Calculated properties

wurtzite AlN in P63mc, C on N's site next to Hf on Al's site, in its lowest form at each charge by r2SCAN (remark: not checked against measurements) → lowest principal value of the elastic dipole tensor for q = -1, EF = E_VBM (positive = expansive) 8.0 eV, intermediate principal double-force moment of the defect (elastic dipole, positive = expansive), charge -1, Fermi level at the top of the valence band 22.7 eV, largest elastic dipole eigenvalue at charge -1, Fermi energy at the valence-band maximum (positive if the lattice expands) 23.8 eV